Computed values

1. orthorhombic AgCoPdO4 (Imma, No. 74): r²SCAN+U mean Bader charge on silver atoms 0.77 e, mean Bader charge on cobalt atoms 1.50 e, mean Bader charge on palladium atoms 1.39 e, mean Bader charge on oxygen atoms -0.92 e
2. monoclinic RbK3Au2Sb2 (Pm, No. 6): r²SCAN+rVV10 mean Bader charge on rubidium atoms 0.73 e, mean Bader charge on potassium atoms 0.76 e, mean Bader charge on gold atoms -0.70 e, mean Bader charge on antimony atoms -0.80 e
3. rhombohedral AcAmN2 (R-3m, No. 166): r²SCAN mean Bader charge on actinium atoms 1.82 e, mean Bader charge on americium atoms 1.70 e, mean Bader charge on nitrogen atoms -1.76 e
4. C10H22Cl2CuN2 (C2): r²SCAN+rVV10 mean Bader charge on nitrogen atoms -1.06 e, mean Bader charge on hydrogen atoms 0.04 e, mean Bader charge on copper atoms 0.95 e, mean Bader charge on carbon atoms 0.17 e, mean Bader charge on chlorine atoms -0.66 e
5. monoclinic Y2Ta3Si4 (P21/c, No. 14): r²SCAN mean Bader charge on yttrium atoms 1.55 e, mean Bader charge on tantalum atoms 0.76 e, mean Bader charge on silicon atoms -1.34 e
6. ThNiCd (Cmcm): r²SCAN mean Bader charge on thorium atoms 1.45 e, mean Bader charge on nickel atoms -1.08 e, mean Bader charge on cadmium atoms -0.36 e
7. monoclinic ordered Au3In0.5Al1.5 (P21/m, No. 11): r²SCAN mean Bader charge on gold atoms -1.09 e, mean Bader charge on indium atoms 0.73 e, mean Bader charge on aluminum atoms 1.95 e
8. orthorhombic Ca2Ni (Cmcm, No. 63): r²SCAN mean Bader charge on calcium atoms 0.71 e, mean Bader charge on nickel atoms -1.42 e
9. triclinic KSnS3 (P-1, No. 2): r²SCAN+rVV10 mean Bader charge on potassium atoms 0.84 e, mean Bader charge on tin atoms 1.64 e, mean Bader charge on sulfur atoms -0.83 e
10. C35H24Cu2N2O14 (P-1): r²SCAN+rVV10 mean Bader charge on nitrogen atoms -1.30 e, mean Bader charge on hydrogen atoms 0.08 e, mean Bader charge on copper atoms 1.20 e, mean Bader charge on carbon atoms 0.44 e, mean Bader charge on oxygen atoms -1.21 e
11. C12H9EuN2O8 (Cc): r²SCAN+rVV10 mean Bader charge on nitrogen atoms -1.33 e, mean Bader charge on hydrogen atoms 0.40 e, mean Bader charge on europium atoms 2.20 e, mean Bader charge on carbon atoms 0.58 e, mean Bader charge on oxygen atoms -1.26 e
12. triclinic Rb7NaBe2O6 (P-1, No. 2): r²SCAN mean Bader charge on rubidium atoms 0.79 e, mean Bader charge on sodium atoms 0.85 e, mean Bader charge on beryllium atoms 1.72 e, mean Bader charge on oxygen atoms -1.64 e